DFT results

At the r²SCAN level, Al2In2PAs3 [C2/m, monoclinic] (ε_biax = +1.2% in the (001) plane) (remark: without LO-TO splitting) shows a highest Γ-point phonon frequency of 245 1/cm.
According to GGA-PBEsol, Mg4Pd2GaAl [P-6m2] (remark: without LO-TO splitting) has a highest Γ-point phonon frequency of 322 1/cm.
According to GGA-PBEsol, La5YIn2N2 [I4/mmm, tetragonal] (remark: without LO-TO splitting) has a highest Γ-point phonon frequency of 374 1/cm.
At the r²SCAN level, Ca3S2BrCl [Cm, monoclinic] (remark: without LO-TO splitting) shows a highest Γ-point phonon frequency of 285 1/cm.
According to r²SCAN, L12 HfPt3 [Pm-3m, cubic] (ε_biax = -2.25% in the (001) plane) (remark: without LO-TO splitting) has a highest Γ-point phonon frequency of 181 1/cm.
According to GGA-PBEsol, Ba2CdGa2O6 [C2/m, monoclinic] (remark: without LO-TO splitting) has a highest Γ-point phonon frequency of 725 1/cm.
According to GGA-PBEsol, InPS3Se [P1, triclinic] (uniaxial strain ε = -3% along [001]) (remark: without LO-TO splitting) has a highest Γ-point phonon frequency of 539 1/cm.
According to r²SCAN, In3NSb2 [I-4m2, tetragonal] (remark: without LO-TO splitting) has a highest Γ-point phonon frequency of 329 1/cm.
According to HSE, BaAuNiGa [R3m] (remark: without LO-TO splitting) has a highest Γ-point phonon frequency of 190 1/cm.
At the r²SCAN level, Heusler YCu2In (remark: without LO-TO splitting) shows a highest Γ-point phonon frequency of 191 1/cm.
According to GGA-PBEsol, YAlN2 [P3m1, trigonal] (remark: without LO-TO splitting) has a highest Γ-point phonon frequency of 705 1/cm.
At the GGA-PBEsol level, Al4In3Ga [P4/mmm] (remark: without LO-TO splitting) shows a highest Γ-point phonon frequency of 219 1/cm.